Simulation summary

CdAl2Se4 (Fd-3m) | r2SCAN+rVV10 | effective hole mass mh* along the direction of largest mass 0.62 m0 | energy separation to the next band at the valence band maximum 0.57 eV | smallest splitting between the lowest and next conduction bands near the conduction band minimum 0.07 eV | smallest separation ΔE_min to the next band for near-edge hole states 0.00 eV | heavier-carrier mean m* 0.62 m0
cinnabar-type mercuric selenide (No. 154) | r2SCAN+rVV10 | effective hole mass mh* along the direction of largest mass 3.41 m0 | energy separation to the next band at the valence band maximum 0.16 eV | smallest splitting between the lowest and next conduction bands near the conduction band minimum 1.92 eV | smallest separation ΔE_min to the next band for near-edge hole states 0.00 eV | absolute CBM offset between spin channels 0.00 eV | abs(Ev↑ − Ev↓) 0.00 eV; vs experimental value: HgSe (zinc blende, F-43m): hole mass 0.78 m_e
SnNaN (No. 186) | DFT-r2SCAN | effective hole mass mh* along the direction of largest mass 2.77 m0 | energy separation to the next band at the valence band maximum 1.03 eV | smallest splitting between the lowest and next conduction bands near the conduction band minimum 1.32 eV | smallest separation ΔE_min to the next band for near-edge hole states 0.28 eV
GeTe3I2 (No. 166) | DFT-r2SCAN | effective hole mass mh* along the direction of largest mass 6.22 m0 | energy separation to the next band at the valence band maximum 0.61 eV | smallest splitting between the lowest and next conduction bands near the conduction band minimum 0.25 eV | smallest separation ΔE_min to the next band for near-edge hole states 0.38 eV | average intralayer effective mass of electrons at the r²SCAN level 0.19 m0
SnZnBaS4 (No. 82) | DFT-r2SCAN | effective hole mass mh* along the direction of largest mass 2.48 m0 | DOS effective mass md* for holes 1.81 m0 | energy separation to the next band at the valence band maximum 0.61 eV | smallest separation ΔE_min to the next band for near-edge hole states 0.47 eV | mean effective mass ratio max(me*, mh*)/min(me*, mh*) 3.39 | heavier-carrier mean m* 1.79 m0
CrI3 (chromium(III) iodide) (No. 193) | r2SCAN+rVV10 | effective hole mass mh* along the direction of largest mass 1.28 m0 | energy separation to the next band at the valence band maximum 0.28 eV | smallest splitting between the lowest and next conduction bands near the conduction band minimum 0.00 eV | smallest separation ΔE_min to the next band for near-edge hole states 0.00 eV
As2Te2Se (No. 166) | DFT-r2SCAN | effective hole mass mh* along the direction of largest mass 0.29 m0 | energy separation to the next band at the valence band maximum 0.94 eV | smallest splitting between the lowest and next conduction bands near the conduction band minimum 0.21 eV | smallest separation ΔE_min to the next band for near-edge hole states 0.40 eV | r2SCAN hole effective mass averaged in the layer plane 0.29 m0
Al2SiCN2 (Imm2) | DFT-r2SCAN | effective hole mass mh* along the direction of largest mass 7.57 m0 | energy separation to the next band at the valence band maximum 1.17 eV | minimum direct CB1–CB2 splitting near the CBM 2.67 eV | smallest separation ΔE_min to the next band for near-edge hole states 0.26 eV
CsSnBr3 (cesium tin tribromide) (No. 167) | r2SCAN+rVV10 | effective hole mass mh* along the direction of largest mass 0.09 m0 | energy separation to the next band at the valence band maximum 2.87 eV | smallest splitting between the lowest and next conduction bands near the conduction band minimum 0.00 eV | smallest separation ΔE_min to the next band for near-edge hole states 2.76 eV | maximum electron or hole effective mass over all directions 0.33 m0
SnKSb (No. 186) | r2SCAN+rVV10 | effective hole mass mh* along the direction of largest mass 2.13 m0 | energy separation to the next band at the valence band maximum 0.69 eV | smallest splitting between the lowest and next conduction bands near the conduction band minimum 0.63 eV | smallest separation ΔE_min to the next band for near-edge hole states 0.52 eV | p-type Fermi surface complexity factor Nv*K* 7.4
BiCa3Br3 (No. 221) | r2SCAN+rVV10 | effective hole mass mh* along the direction of largest mass 0.47 m0 | energy separation to the next band at the valence band maximum 0.00 eV | smallest splitting between the lowest and next conduction bands near the conduction band minimum 0.00 eV | smallest separation ΔE_min to the next band for near-edge hole states 0.00 eV | heavier-carrier mean m* 0.53 m0 | mean effective mass ratio max(me*, mh*)/min(me*, mh*) 1.13
double perovskite AgCs2AsCl6 (No. 225) | DFT-r2SCAN | effective hole mass mh* along the direction of largest mass 0.45 m0 | energy separation to the next band at the valence band maximum 1.01 eV | smallest splitting between the lowest and next conduction bands near the conduction band minimum 1.97 eV | smallest separation ΔE_min to the next band for near-edge hole states 0.91 eV | absolute CBM offset between spin channels 0.00 eV | abs(Ev↑ − Ev↓) 0.00 eV
montroydite (mercury(II) oxide) (No. 62) | DFT-r2SCAN | effective hole mass mh* along the direction of largest mass 6.18 m0 | energy separation to the next band at the valence band maximum 0.00 eV | smallest splitting between the lowest and next conduction bands near the conduction band minimum 1.22 eV | smallest separation ΔE_min to the next band for near-edge hole states 0.00 eV | absolute CBM offset between spin channels 0.00 eV | abs(Ev↑ − Ev↓) 0.00 eV
AlTcSi (No. 12) | r2SCAN+rVV10 | effective hole mass mh* along the direction of largest mass 29.03 m0 | energy separation to the next band at the valence band maximum 0.76 eV | smallest splitting between the lowest and next conduction bands near the conduction band minimum 0.97 eV | smallest separation ΔE_min to the next band for near-edge hole states 0.60 eV | heavier-carrier mean m* 0.59 m0 | contrast between the preferred directions of electrons and holes 34.2
TlInS2 (R-3m) | DFT-r2SCAN | effective hole mass mh* along the direction of largest mass 1.95 m0 | energy separation to the next band at the valence band maximum 1.14 eV | smallest splitting between the lowest and next conduction bands near the conduction band minimum 1.33 eV | smallest separation ΔE_min to the next band for near-edge hole states 0.94 eV
SrP2 (No. 14) | DFT-r2SCAN | effective hole mass mh* along the direction of largest mass 2.47 m0 | energy separation to the next band at the valence band maximum 0.46 eV | smallest splitting between the lowest and next conduction bands near the conduction band minimum 0.19 eV | smallest separation ΔE_min to the next band for near-edge hole states 0.21 eV | absolute CBM offset between spin channels 0.00 eV | abs(Ev↑ − Ev↓) 0.00 eV
β-tellurium monoiodide (No. 12) | r2SCAN+rVV10 | effective hole mass mh* along the direction of largest mass 2.11 m0 | energy separation to the next band at the valence band maximum 0.24 eV | smallest splitting between the lowest and next conduction bands near the conduction band minimum 0.06 eV | smallest separation ΔE_min to the next band for near-edge hole states 0.13 eV | maximum electron or hole effective mass over all directions 5.89 m0 | DOS effective mass (electron or hole, whichever is larger) 2.43 m0
CaPbSb2I4 (P3m1) | r2SCAN+rVV10 | effective hole mass mh* along the direction of largest mass 4.37 m0 | energy separation to the next band at the valence band maximum 0.99 eV | smallest splitting between the lowest and next conduction bands near the conduction band minimum 0.68 eV | smallest separation ΔE_min to the next band for near-edge hole states 0.94 eV | mean conduction-band effective mass parallel to the layers 0.12 m0
Ag2Ba3Te4 (No. 8) | r2SCAN+rVV10 (remark: or more) | effective hole mass mh* along the direction of largest mass 50 m0
SnIBr (tin(II) bromide iodide) (No. 62) | r2SCAN+rVV10 | effective hole mass mh* along the direction of largest mass 1.545 m0 | energy separation to the next band at the valence band maximum 0.00 eV | limited electron density-of-states effective mass 1.52 m0
Cd2P2Se6 (cadmium phosphorus triselenide) (No. 148) | DFT-r2SCAN | effective hole mass mh* along the direction of largest mass 17.21 m0 | energy separation to the next band at the valence band maximum 0.37 eV | smallest splitting between the lowest and next conduction bands near the conduction band minimum 0.69 eV | smallest separation ΔE_min to the next band for near-edge hole states 0.12 eV | r2SCAN hole effective mass averaged in the layer plane 0.84 m0
AgMgScCl6 (P312) | r2SCAN+rVV10 | effective hole mass mh* along the direction of largest mass 3.02 m0 | DOS effective mass md* for holes 9.39 m0 | energy separation to the next band at the valence band maximum 0.00 eV | smallest separation ΔE_min to the next band for near-edge hole states 0.00 eV
GaInPS (No. 164) | r2SCAN+rVV10 | effective hole mass mh* along the direction of largest mass 2.05 m0 | energy separation to the next band at the valence band maximum 0.64 eV | smallest splitting between the lowest and next conduction bands near the conduction band minimum 0.93 eV | smallest separation ΔE_min to the next band for near-edge hole states 0.46 eV | absolute CBM offset between spin channels 0.00 eV | abs(Ev↑ − Ev↓) 0.00 eV
PbPoB2O6 (No. 148) | DFT-r2SCAN | effective hole mass mh* along the direction of largest mass 1.11 m0 | energy separation to the next band at the valence band maximum 2.02 eV | smallest splitting between the lowest and next conduction bands near the conduction band minimum 0.67 eV | smallest separation ΔE_min to the next band for near-edge hole states 1.90 eV